| Crystal | Symmetry | System | Functional | Remark | Result |
|---|---|---|---|---|---|
| Al2I2La3 | P-1 | Si atom occupying an Al lattice site (3-fold site), substituted fraction x = 1/8 | DFT-PBEsol | - | unit-cell parameter a 4.256 Å; b lattice parameter 9.995 Å; unit-cell parameter c 11.06 Å; ⟨d⟩ from the doped site to its 3 NNs 2.518 Å; atomic volume change ΔΩ/Ω0 -0.567 % |
| CrFe2Ni5 | I4/mmm | - | DFT-PBEsol | doubtful | unit-cell parameter a 4.925 Å; unit-cell parameter c 7.087 Å; ρ_calc 8.832 g/cm^3; mean nearest-neighbour distance 2.462 Å; mean Fe–neighbor distance (12 nearest neighbors) 2.477 Å |
| La4Ni3O8 (La438) | I4/mmm | Sb atom occupying a Ni lattice site (site 2 of 2), substituted fraction x = 1/6 | DFT-PBEsol | - | unit-cell parameter a 3.973 Å; unit-cell parameter c 26.00 Å; ⟨d⟩ from the doped site to its 4 NNs 2.136 Å; atomic volume change ΔΩ/Ω0 3.676 % |
| IrLi2Mg | P-43m | - | DFT-r2SCAN | - | unit-cell parameter a 6.153 Å |
| AgAl3Y4 | - | film, in (110) orientation,, ca. 10 Å thick | DFT-PBEsol | - | unit-cell parameter a 5.020 Å; b lattice parameter 14.48 Å; mean nearest-neighbour distance 3.016 Å; separation of the outermost nuclei along the surface normal 7.966 Å |
| CdMgTe4Zn2 | I-42m | - | DFT-r2SCAN | - | unit-cell parameter a 6.284 Å; unit-cell parameter c 12.74 Å |
| Co2O4Rb5 | P-1 | Fe atom occupying a Co lattice site (3-fold site), substituted fraction x = 1/8 | DFT-r2SCAN | - | unit-cell parameter a 6.963 Å; b lattice parameter 9.252 Å; unit-cell parameter c 9.586 Å; ⟨d⟩ from the doped site to its 3 NNs 1.870 Å; atomic volume change ΔΩ/Ω0 0.350 % |
| Co2PdPt | P4/nmm | - | DFT-PBEsol | - | unit-cell parameter a 2.656 Å; unit-cell parameter c 14.49 Å; ρ_calc 13.62 g/cm^3; mean nearest-neighbour distance 2.549 Å; smallest interatomic separation 2.411 Å |